Compound; Space group; Theory; Magnetization M [Bohr magnetons per atom]
magnesium thioaluminate; Cmcm; r2SCAN; 0.00